formula	method	valence offset (film less substrate) [eV]	conduction offset (film less substrate) [eV]
MgTiO3 (01-12)/hexagonal CuAlO2 (11-20) interface	r2SCAN+rVV10 with HSE06 band edges	-2.31	-0.546
Fm-3m SrO(100) on F-43m BN(100)	r2SCAN+rVV10 with HSE06 band edges	-3.17	-4.19